Calculated properties

When the reaction RuCp2* + O* → Ru(Cp)* + cyclo[CH(O)CHCHCHCH]* on Ru(0001) is calculated with harmonic transition-state theory on RPBE//rev-vdW-DF2 (remark: the path may rise further; only an estimate, as no saddle converged), the log10 of the site-normalized forward rate constant in s⁻¹ at unit coverages, 200 °C is -2.0, the log10 of the site-normalized forward rate constant in s⁻¹ at unit coverages, 300 °C is 0.5, the log10 of the site-normalized forward rate constant in s⁻¹ at unit coverages, 400 °C is 2.2 and the common logarithm of the rate constant of the back reaction in s⁻¹ per site, at 300 °C and unit coverages is -3.3.